DFT results

With r2SCAN+rVV10, we obtain for a Pca2_1 Hf$_{0.5}$Zr$_{0.5}$O$_{2}$ (001) slab in vacuum (6 cation layers) (polar axis ∥ c, alternating Hf/Zr planes, 2 × (O → 2 F) per face per 26 Å², +/− faces from as-cut P) (remark: not checked against measurements; the film left that phase as it relaxed, and what it became depends on the search) a cation interlayer distance d_1,2, counted from the positive polar face of 2.818 angstrom, a cation interlayer distance d_2,3, counted from the positive polar face of 2.325 angstrom, a cation interlayer distance d_3,4, counted from the positive polar face of 2.825 angstrom, a cation interlayer distance d_4,5, counted from the positive polar face of 2.325 angstrom and a cation interlayer distance d_5,6, counted from the positive polar face of 2.818 angstrom.
With r2SCAN+rVV10, we obtain for a Pca2_1 ZrO$_{2}$ (011) slab in vacuum (8 cation layers) ([001] polar axis, 1×2 in-plane cell, 3 OH⁻ per 76 Å² cell bound to the positive side, each balanced by one H⁺ bound to the negative side) (remark: not checked against measurements; it may have no barrier to the lower form; only metastable) a cation interlayer distance d_1,2, counted from the positive polar face of 1.530 angstrom, a cation interlayer distance d_2,3, counted from the positive polar face of 1.907 angstrom, a cation interlayer distance d_3,4, counted from the positive polar face of 1.729 angstrom, a cation interlayer distance d_4,5, counted from the positive polar face of 1.768 angstrom, a cation interlayer distance d_5,6, counted from the positive polar face of 1.774 angstrom and a cation interlayer distance d_6,7, counted from the positive polar face of 1.834 angstrom.
With r2SCAN+rVV10, we obtain for an isolated slab with 5 metal-atom layers built from bulk P21/c HfO$_{2}$ in the (111) orientation (surface oxygen replaced by fluorine (2 F per O), 2 O exchanged per side per 49 Å²) (remark: not checked against measurements) a separation of cation layers 1 and 2 (layer 1 outermost, mean of the two faces) of 2.826 angstrom and a separation of cation layers 2 and 3 (layer 1 outermost, mean of the two faces) of 2.813 angstrom.